First-principles data

At the PBEsol molecular dynamics level, one impact of a neutral 25 eV Ar atom on amorphous SiO2 with 4.1 Si-CH3 per nm² (incident along the normal, aimed at a point 0.1 Å from the middle of the widest gap between the top atoms, on a line that passes 1.83 Å from O 1.7 Å below the top and 1.53 Å from O 2.5 Å below the top, slab at 0 K) (remark: not checked against measurements; one trajectory, not a mean; a learned potential made the glass) shows a largest depth attained by Ar along the inward normal from the uppermost host atom (negative above it) of 2.96 Å and a maximum energy imparted to any substrate atom of 5.56 eV.
According to r2SCAN molecular dynamics, one impact of a neutral 25 eV Ar atom on silicon (111) capped with CH3, one group per top silicon atom (incident along the normal, on a line that passes 1.03 Å from H 2.3 Å above the top and 1.30 Å from H 2.3 Å above the top, slab at 0 K) (remark: one trajectory, not a mean) has a largest depth attained by Ar along the inward normal from the uppermost host atom (negative above it) of 2.28 Å, a minimum projectile–C distance along the trajectory of 2.16 Å, a minimum projectile–H distance along the trajectory of 1.64 Å, a minimum projectile–Si distance along the trajectory of 1.97 Å, a largest kinetic energy acquired by a recoiling Si atom of the target of 1.26 eV and a largest kinetic energy acquired by a recoiling C atom of the target of 2.39 eV.
At the RPBE molecular dynamics level, one impact of a neutral 50 eV Ar atom on rearranged amorphous Si3N4 with NH2 and NH groups (incident 55° off normal, on a line 1.34 Å from H 2.4 Å below the top and 1.36 Å from N 3.0 Å below the top, slab at 0 K) (remark: not checked against measurements; one trajectory, not a mean; a learned potential made the glass) shows a largest depth attained by Ar along the inward normal from the uppermost host atom (negative above it) of 2.09 Å and a maximum energy imparted to any substrate atom of 6.88 eV.
At the r2SCAN molecular dynamics level, one impact of a neutral 35 eV Ar atom on Mo(110)(2×1)-O at half-monolayer coverage, threefold-hollow sites (incident along the normal, on a line that passes 0.97 Å from Mo 0.1 Å below the top and 1.70 Å from Mo at the top, slab at 0 K) (remark: one trajectory, not a mean) shows a largest depth attained by Ar along the inward normal from the uppermost host atom (negative above it) of -0.68 Å, a minimum projectile–Mo distance along the trajectory of 1.57 Å, a minimum projectile–O distance along the trajectory of 2.48 Å, a largest kinetic energy acquired by a recoiling Mo atom of the target of 10.86 eV and a largest kinetic energy acquired by a recoiling O atom of the target of 0.42 eV.